Computed values

HSE gives ScGe2NbO8 (I-4, tetragonal) (remark: doubtful) a hole mass (harmonic mean over directions) of 1.533 m_e.
HSE predicts that LiAgBiAsO6 (R3) (remark: doubtful) has a hole mass (harmonic mean over directions) of 2.332 m_e.
DFT-LDA gives TlIn4I5 (Immm) (remark: doubtful) a hole mass (harmonic mean over directions) of 0.193 m_e.
optB88-vdW predicts that MgZn3Te3Se (Amm2) has a hole mass (harmonic mean over directions) of 0.227 m_e.
optB88-vdW predicts that CdZn4Se2Te3 (R3m, rhombohedral) has a hole mass (harmonic mean over directions) of 0.161 m_e.
r²SCAN predicts that Na2SrSnTe4 (I-42m, tetragonal) has a hole mass (harmonic mean over directions) of 0.567 m_e.
r2SCAN+D3(BJ)-ATM predicts that K2LiScBr6 (I4/m, tetragonal) (remark: doubtful) has a hole mass (harmonic mean over directions) of 1.688 m_e.
HSE predicts that Rb2CdO2 (Ibam, orthorhombic) (remark: doubtful) has a hole mass (harmonic mean over directions) of 3.212 m_e.
r²SCAN gives Ir4Sb3AsSe4 (R3) a hole mass (harmonic mean over directions) of 0.410 m_e, a highest zone-centre vibration of the computed cell of 249.5 cm⁻¹ and an energy of mixing from IrSbSe and IrAsSe in the P213 structure of 21.71 meV/atom.
WC+SOC predicts that Ga2BP3 (P3m1) has a hole mass (harmonic mean over directions) of 0.238 m_e.
DFT-LDA predicts that NaAlPoTe (Ima2, orthorhombic) (remark: doubtful) has a hole mass (harmonic mean over directions) of 0.643 m_e.
GLLB-SC gives BaMgNF (P4/nmm) (remark: doubtful) a hole mass (harmonic mean over directions) of 2.191 m_e.
HSE gives KBiSn2O6 (P4mm) (remark: doubtful) a hole mass (harmonic mean over directions) of 1.365 m_e.
AK13 gives Cs2Sb2STe3 (P1) a hole mass (harmonic mean over directions) of 2.271 m_e.
HISS gives MgZn3Ge4As8 (P1, triclinic) a hole mass (harmonic mean over directions) of 0.198 m_e and an energy of mixing from ZnGeAs2 and MgGeAs2 in the Pna21 structure of 6.439 meV/atom.
HSE gives CsRbK2Cl4 (P2/m, monoclinic) (remark: doubtful) a hole mass (harmonic mean over directions) of 1.942 m_e.
HLE16 predicts that CaSnTe2 (P4/mmm, tetragonal) has a hole mass (harmonic mean over directions) of 0.096 m_e.
GGA-PBEsol predicts that MgCd2HgS2Se2 (Pm, monoclinic) (remark: doubtful) has a hole mass (harmonic mean over directions) of 0.229 m_e.
GGA-PBEsol predicts that ZnTiIrGa (F-43m) has a hole mass (harmonic mean over directions) of 0.494 m_e.
r²SCAN gives Ba4CaSe5 (I4/mmm, tetragonal) a hole mass (harmonic mean over directions) of 0.559 m_e.
r2SCAN+D3(BJ) gives WMo2S5Se (P3m1, trigonal) a hole mass (harmonic mean over directions) of 0.853 m_e.
DFT-LDA gives LiRuF6 (P312, trigonal) (remark: doubtful) a hole mass (harmonic mean over directions) of 5.005 m_e.
GGA-PBEsol gives BaSrAg2S2Se (Cm, monoclinic) a hole mass (harmonic mean over directions) of 0.754 m_e, a shear modulus (Hill average) of 21.80 GPa, a Young's modulus (Hill average) of 56.92 GPa, a highest zone-centre vibration of the computed cell of 264.1 cm⁻¹, an energy of mixing from Ba2Ag2S2Se and Sr2Ag2S2Se in the C2/m structure of 4.475 meV/atom and a Poisson's ratio (Hill average) of 0.306.
GGA-PBEsol gives Rb2LiAlH6 (P-3m1) a hole mass (harmonic mean over directions) of 0.897 m_e, a shear modulus (Hill average) of 13.48 GPa, a Young's modulus (Hill average) of 32.98 GPa, an elastic constant C11 of 42.68 GPa, an elastic constant C12 of 12.75 GPa and an elastic constant C13 of -0.74 GPa.
AM05+U gives CdMg3S2Te2 (Pm, monoclinic) (remark: doubtful) a hole mass (harmonic mean over directions) of 0.418 m_e.
r²SCAN predicts that CuAgZnSiTe4 (I-4, tetragonal) has a hole mass (harmonic mean over directions) of 0.180 m_e, a highest zone-centre vibration of the computed cell of 340.2 cm⁻¹ and an energy of mixing from Cu2ZnSiTe4 and Ag2ZnSiTe4 in the I-42m structure of 4.827 meV/atom.
rVV10 predicts that Ge2STeSe2 (Cm, monoclinic) (remark: doubtful: the gap is so narrow that the bands may be inverted) has a hole mass (harmonic mean over directions) of 1.470 m_e.
rVV10 predicts that Ca2Al2S2Se3 (P-3m1, trigonal) has a hole mass (harmonic mean over directions) of 0.631 m_e, a shear modulus (Hill average) of 19.44 GPa, a Young's modulus (Hill average) of 49.90 GPa, an elastic constant C11 of 80.28 GPa and an elastic constant C12 of 29.92 GPa.
r2SCAN+rVV10 predicts that Pb2LaTaO6 (R-3) (remark: doubtful) has a hole mass (harmonic mean over directions) of 0.827 m_e.
r²SCAN gives Rb2Na4Ag2SO3 (Pm, monoclinic) (remark: doubtful) a hole mass (harmonic mean over directions) of 2.022 m_e.
DFT-LDA gives Ca3Sn2PbTe6 (C2/m, monoclinic) a hole mass (harmonic mean over directions) of 0.050 m_e and an energy of mixing from CaSnTe2 and CaPbTe2 in the P4/mmm structure of -0.068 meV/atom.
rVV10 predicts that In4GaP5 (R3m, rhombohedral) has a hole mass (harmonic mean over directions) of 0.108 m_e.